Q: What does r²SCAN give for Ba2SrV2O7 (I4/mmm)?
A: The maximum local spin moment is 0.930 μB.

Q: What does PBE+U give for trigonal V2SrSi2O8 (P-3)?
A: The maximum local spin moment is 1.880 μB.